Simulation summary

Q: What does DFT-PBEsol give for a (10-10) slab of ZnYMg in P-62m (19.3-Å-thick slab)?
A: The work function is 3.2 eV.

Q: What does DSH give for Si on the Bi site (site 2 of 2) in Bi2PdSrO6 in R3 (sublattice concentration 1/8)?
A: The calculated widest gap near the Fermi level is 1.138 eV, the calculated gap between filled and empty levels is 0.565 eV, the net spin moment of the cell is 1 μB and the largest spin moment on one atom is 0.308 μB.

Task: estimate the DFT-HSE06 result for GaCu2AgTe4 in Amm2.
Answer: calculated band gap 0.0 eV

Task: estimate the DFT-r2SCAN result for a (001) slab of YGe in I41/amd (21.3-Å-thick slab).
Answer: mean distance to the nearest neighbour 2.881 Å, distance between the film's outermost nuclei 18.98 Å and shortest distance between two atoms 2.754 Å

Task: estimate the PBEsol+DMFT result for AlNi3Te4 in I-42m.
Answer: largest lasting moment of a d shell in the paramagnet 0.238 μB, largest instantaneous moment of a d shell 1.021 μB and mass enhancement of the quasiparticles 1.646

Q: What does DFT-r2SCAN give for a (110) slab of Pd2Zr3Hf in P4mm (7.0-Å-thick slab)?
A: The density of states within about 0.2 eV of the Fermi level is 1.107 states/eV per atom.

Q: What does DFT-HSE06 give for a (110) slab of TiZrSi4 in Pmma (7.6-Å-thick slab)?
A: The calculated band gap is 0.0 eV.

Q: What does DFT-r2SCAN give for Se on the N site (2-fold site) in CaN6 in Fddd (sublattice concentration 1/36)?
A: The net spin moment of the cell is 1 μB and the largest spin moment on one atom is 0.314 μB.

Q: What does DFT-r2SCAN give for a neutral vacant Ni site (site 2 of 3) in Ni4Pd3IrSi8 in Cm (32-atom supercell, referenced to the pure elements)?
A: The defect formation energy is 2.1 eV.

Q: What does DFT (LDA) give for a (10-10) slab of PbAgCe in P63mc (4.2-Å-thick slab)?
A: The work function is 4.4 eV.

Q: What does DFT-HSE06 give for a neutral vacant O site (site 2 of 3) in double perovskite NiMnSc2O6 (40-atom supercell, referenced to the pure elements) (remark: not the ground state; doubtful: it includes the strain energy of another functional's geometry)?
A: The defect formation energy is 3.7 eV.

Task: estimate the vdW-DF3-opt1 result for P on the As site in AsOF in P21/c (sublattice concentration 1/8).
Answer: substitution energy -1.0 eV

Task: estimate the PET-OMat-S (machine-learned potential) result for Cu2Fe3Ni3 in Cmmm.
Answer: volume 11 Å³/atom

Task: estimate the DFT-PBEsol result for a (10-10) slab of NbNiP2 in P63/mmc (11.6-Å-thick slab).
Answer: density of states within about 0.2 eV of the Fermi level 0.581 states/eV per atom

Q: What does DFT-r2SCAN give for BiMgPd4Mn2 in C2/m?
A: The density of states within about 0.4 eV of the Fermi level is 0.364 states/eV per atom, the spin polarisation near the Fermi level is -6.76 % and the largest spin moment on one atom is 4.311 μB.

Q: What does AM05 give for the (110) surface of Sr3Cu2Ge3 in Cmcm (7.9 Å film)?
A: The density of states within about 0.2 eV of the Fermi level is 0.760 states/eV per atom.